Simulation summary

Within a dielectric-dependent hybrid with spin–orbit coupling, a KTaO3/YInO3 heterostructure, coherently strained to (001)-oriented YInO3 is found to have a valence band step from YInO3 to KTaO3 of -0.137 eV, a computed Eg(KTaO3) of 3.73 eV and a computed Eg(YInO3) of 4.80 eV.
YMg(100) on an AlInAs2(100) [zincblende (110)] substrate, lattice match 2 was studied in r²SCAN+rVV10 (remark: this method failed a lab check: work of separation), where its interfacial work of separation equals 2.31 J m⁻².
PdCoO2(01-12) on a Rb2Se3(110) substrate was studied in r²SCAN+rVV10 (remark: this method failed a lab check: work of separation), where its interfacial work of separation equals 0.630 J m⁻².
P4/nmm CuMnAs(001) on P63/mmc Mg(0001) was studied in r²SCAN+rVV10, where its interfacial work of separation equals 2.61 J m⁻², its shortest nearest-neighbor distance across the interface equals 2.59 Å and its work function difference (CuMnAs minus Mg) equals 0.861 eV.
ThTe(110) on an Ag2SiO3(001) substrate was studied in r²SCAN+rVV10 (remark: this method failed a lab check: work of separation), where its interfacial work of separation equals 2.65 J m⁻².
Hf5Te4(100) on a Ca2SiO4(010) substrate was studied in r²SCAN+rVV10, where its shortest nearest-neighbor distance across the interface equals 2.12 Å and its interface dipole Δ equals 1.71 eV.
NdN(100) on a cubic GeTe(100) substrate was studied in r²SCAN+rVV10, where its interfacial work of separation equals 0.927 J m⁻², its shortest nearest-neighbor distance across the interface equals 1.86 Å and its interface dipole Δ equals -1.40 eV.
SrMg2Bi2(10-11) on an Ag2GeS3(100) substrate was studied in r²SCAN+rVV10, where its interfacial work of separation equals 0.700 J m⁻², its shortest nearest-neighbor distance across the interface equals 2.48 Å and its interface dipole Δ equals -1.03 eV.
Within r²SCAN+rVV10 with HSE06 band edges, the K3OI(100)/Si(100) heterointerface, lattice match 4 is found to have a valence band step from Si to K3OI of -0.701 eV and a conduction band step from Si to K3OI of 0.539 eV.
Within r²SCAN+rVV10 with HSE06 band edges, P63/mmc Tb(0001) on P63mc ZnO(10-10) (remark: this method failed a lab check: a barrier's change between two metals on one substrate; 4f levels left out) is found to have a Schottky barrier height for electrons of -0.475 eV and a Schottky barrier height for holes of 3.00 eV.
Within r²SCAN+rVV10 with HSE06 band edges, the K2PdCl4(001)/CuGaTe2(110) heterointerface, lattice match 2 is found to have a valence band step from CuGaTe2 to K2PdCl4 of -1.42 eV and a conduction band step from CuGaTe2 to K2PdCl4 of 0.425 eV.
Within r²SCAN+rVV10 with HSE06 band edges, R-3m Sr2NI(11-20) on Pm-3m SrTiO3(100) is found to have a valence band step from SrTiO3 to Sr2NI of 2.18 eV and a conduction band step from SrTiO3 to Sr2NI of 1.65 eV.
Within hybrid DFT (HSE06), double perovskite Ba2InNbO6 is found to have a computed minimum direct energy gap of 5.17 eV.
4H SiC(10-10) on Cmcm InBr(010) was studied in r²SCAN+rVV10 with HSE06 band edges, where its valence band step from InBr to SiC equals -0.734 eV and its conduction band step from InBr to SiC equals 1.10 eV.
a Mg/In2AsP(001) Schottky contact was studied in r²SCAN with HSE06 band edges (remark: this method failed a lab check: a barrier's change between two contacts on one III–V crystal; this method failed a lab check: a barrier's change between two nitrides or other such compounds on Si or Ge), where its Schottky barrier height for electrons equals -0.250 eV and its Schottky barrier height for holes equals 1.00 eV.
Within r²SCAN+rVV10, Fddd InOF(101) on R-3m KDyS2(10-14) is found to have an interfacial work of separation of 0.788 J m⁻², a shortest nearest-neighbor distance across the interface of 2.22 Å and an interface dipole Δ of 0.677 eV.